DFT results

Formula; Space group; System; Functional; Remark; Film resistivity ρ at t = 5 nm, T = 295 K [μΩ cm]; Film resistivity ρ at t = 10 nm, T = 295 K [μΩ cm]; Film resistivity ρ at t = 20 nm, T = 295 K [μΩ cm]
AuAl; P21/m; (101) top surface, current in that plane and perpendicular to [010], single crystal with fully diffuse surfaces; r2SCAN + a Boltzmann size-effect model; "not checked against measurements; its bulk resistivity comes from a calculation that missed its lab check"; 32.5; 23.1; 17.8